With r²SCAN+rVV10, we obtain for the band of the antisymmetric C-H stretch of CH3 bonded to N (the 3rd highest in wavenumber of 3 such; 4 modes per cell) at the reacting site after the step O-H* + Hf(NEtMe)4 → O-Hf(NEtMe)3* + HNEtMe on Ge(100)-(2×1), with one OH and one H on each dimer, and every OH on the same side of the row (1.3 nm² cell) (remark: the product may have lower forms) a lower end of the band's harmonic frequency range of 2973 cm^-1, a harmonic frequency ω of the band's highest-frequency mode of 2997 cm^-1, a harmonic frequency (E ⊥ surface) of 2984 cm^-1 and a harmonic wavenumber for an electric field parallel to the surface of 2990 cm^-1.
With r²SCAN+rVV10, we obtain for the band of the bend of NH bonded to two Si (the higher in wavenumber of 2 such; 2 modes per cell) at the reacting site after the step N-H* + SiMe2(NMe2)2 → N-SiMe(NMe2)2* + CH4 on β-Si3N4(0001) with 6.0 NH2 and 6.0 NH per nm² (1.5 nm² cell) (remark: such values missed their lab check in r2SCAN+rVV10; the product may have lower forms) a lower end of the band's harmonic frequency range of 1197 cm^-1, a harmonic frequency ω of the band's highest-frequency mode of 1231 cm^-1, a harmonic frequency (E ⊥ surface) of 1211 cm^-1 and a harmonic wavenumber for an electric field parallel to the surface of 1206 cm^-1.
With r²SCAN+rVV10, we obtain for the band of the bend of OH bonded to Si (mixed with the motion of the slab's own bonds; Si-O stretch of OH bonded to Si; the higher in wavenumber of 2 such; 3 modes per cell) at the reacting site before the step O-H* + HfCl4 → O-HfCl3* + HCl on α-cristobalite SiO2(101) with 4.9 single silanols per nm² (1.6 nm² cell) (remark: such values missed their lab check in r2SCAN+rVV10) a lower end of the band's harmonic frequency range of 957 cm^-1 and a harmonic frequency ω of the band's highest-frequency mode of 982 cm^-1.
With r²SCAN+rVV10, we obtain for the band of the rock of CH2 bonded to C and N (mixed with the rock of CH3 bonded to C; 4 modes per cell) at the reacting site after the step Hf(NEtMe)4 → Hf(NEtMe)3* + NEtMe* on p(2×2) buckled-dimer reconstruction of clean Si(100) (1.2 nm² supercell) (remark: the product may have lower forms) a lower end of the band's harmonic frequency range of 787 cm^-1 and a harmonic frequency ω of the band's highest-frequency mode of 797 cm^-1.